1. triclinic C28H32N2Si2 [P-1, #2]: r2SCAN+rVV10 Pugh ratio (K/G) 2.40, longitudinal elastic wave velocity (vl) 3.75 km/s, vt 1.94 km/s, Debye sound velocity vD 2.18 km/s, Debye temperature 304 K, κ_min 0.93 W/(m·K)
2. La6TeO12 [R-3]: r2SCAN mean atoms-in-molecules (AIM) charge on La 2.14 e, mean atoms-in-molecules (AIM) charge on Te 3.35 e, mean atoms-in-molecules (AIM) charge on O -1.35 e